Computed values

compound; space group; theory; result
ThNiAl; P6̄2m, no. 189; r2SCAN; "principal EFG component V_zz at the Th site 31.4 ×10²¹ V/m²; Th quadrupolar asymmetry parameter η_Q 0.93; absolute value of eQV_zz/h at the thorium nucleus 2358 MHz; highest zero-field quadrupole resonance frequency of the Th nuclei 631 MHz; principal EFG component V_zz at the Al site 0.61 ×10²¹ V/m²; Al quadrupolar asymmetry parameter η_Q 0.96"
Pt8Ge; I4/mmm; r2SCAN; "principal EFG component V_zz at the Ge site 0.47 ×10²¹ V/m²; Ge quadrupolar asymmetry parameter η_Q 0.00; absolute value of eQV_zz/h at the germanium nucleus 2.24 MHz; highest zero-field quadrupole resonance frequency of the Ge nuclei 0.374 MHz"
LaMn₃Ga₄O₁₂; Im3̄, no. 204; r²SCAN+U; "principal EFG component V_zz at the La site 0.00 ×10²¹ V/m²; principal EFG component V_zz at the Mn site 9.37 ×10²¹ V/m²; Mn quadrupolar asymmetry parameter η_Q 0.27; absolute value of eQV_zz/h at the manganese nucleus 74.7 MHz; highest zero-field quadrupole resonance frequency of the Mn nuclei 22.1 MHz; principal EFG component V_zz at the Ga site 0.14 ×10²¹ V/m²"
BaAgBi; P6̄m2, no. 187; r²SCAN+rVV10; "principal EFG component V_zz at the Bi site -35.8 ×10²¹ V/m²; Bi quadrupolar asymmetry parameter η_Q 0.00; absolute value of eQV_zz/h at the bismuth nucleus 365 MHz; highest zero-field quadrupole resonance frequency of the Bi nuclei 60.9 MHz"
MgMnFe₂C; P4/mmm, no. 123; r2SCAN; "principal EFG component V_zz at the Mg site 0.15 ×10²¹ V/m²; Mg quadrupolar asymmetry parameter η_Q 0.23; absolute value of eQV_zz/h at the magnesium nucleus 0.702 MHz; highest zero-field quadrupole resonance frequency of the Mg nuclei 0.208 MHz; principal EFG component V_zz at the Mn site -9.82 ×10²¹ V/m²; Mn quadrupolar asymmetry parameter η_Q 0.01"
LaCo2Ga; Pmma; r2SCAN; "principal EFG component V_zz at the La site 0.87 ×10²¹ V/m²; La quadrupolar asymmetry parameter η_Q 0.86; absolute value of eQV_zz/h at the lanthanum nucleus 4.33 MHz; highest zero-field quadrupole resonance frequency of the La nuclei 0.855 MHz; principal EFG component V_zz at the Ga site -2.78 ×10²¹ V/m²; Ga quadrupolar asymmetry parameter η_Q 0.56"
KCaTmBr6; P-31c; r²SCAN+rVV10; "principal EFG component V_zz at the K site 0.00 ×10²¹ V/m²; principal EFG component V_zz at the Ca site 0.28 ×10²¹ V/m²; Ca quadrupolar asymmetry parameter η_Q 0.00; absolute value of eQV_zz/h at the calcium nucleus 0.281 MHz; highest zero-field quadrupole resonance frequency of the Ca nuclei 0.060 MHz; principal EFG component V_zz at the Br site -8.24 ×10²¹ V/m²"
Sr₄Zn₃Sb₈; I4̄2m, no. 121; r²SCAN+rVV10; "principal EFG component V_zz at the Sr site 1.60 ×10²¹ V/m²; Sr quadrupolar asymmetry parameter η_Q 0.87; absolute value of eQV_zz/h at the strontium nucleus 11.8 MHz; highest zero-field quadrupole resonance frequency of the Sr nuclei 1.84 MHz"
Ag2CdSnTe3S; Cm; r²SCAN+rVV10; "principal EFG component V_zz at the Ag site -4.46 ×10²¹ V/m²; Ag quadrupolar asymmetry parameter η_Q 0.40; principal EFG component V_zz at the Cd site 2.56 ×10²¹ V/m²; Cd quadrupolar asymmetry parameter η_Q 0.56; principal EFG component V_zz at the Sn site -1.79 ×10²¹ V/m²; Sn quadrupolar asymmetry parameter η_Q 0.91"
CaY₂Rh₃; P4/mmm, no. 123; r2SCAN; "principal EFG component V_zz at the Ca site -0.37 ×10²¹ V/m²; Ca quadrupolar asymmetry parameter η_Q 0.00; absolute value of eQV_zz/h at the calcium nucleus 0.367 MHz; highest zero-field quadrupole resonance frequency of the Ca nuclei 0.079 MHz; principal EFG component V_zz at the Y site 0.78 ×10²¹ V/m²; Y quadrupolar asymmetry parameter η_Q 0.00"
TiAsSe; Immm; r2SCAN; "principal EFG component V_zz at the Ti site -1.86 ×10²¹ V/m²; Ti quadrupolar asymmetry parameter η_Q 0.84; absolute value of eQV_zz/h at the titanium nucleus 11.1 MHz; highest zero-field quadrupole resonance frequency of the Ti nuclei 2.20 MHz; principal EFG component V_zz at the As site 18.3 ×10²¹ V/m²; As quadrupolar asymmetry parameter η_Q 0.35"
SrCuMnTe3; P21/m; r²SCAN+rVV10; "principal EFG component V_zz at the Sr site 1.21 ×10²¹ V/m²; Sr quadrupolar asymmetry parameter η_Q 0.50; absolute value of eQV_zz/h at the strontium nucleus 8.96 MHz; highest zero-field quadrupole resonance frequency of the Sr nuclei 1.46 MHz; principal EFG component V_zz at the Cu site 0.98 ×10²¹ V/m²; Cu quadrupolar asymmetry parameter η_Q 0.68"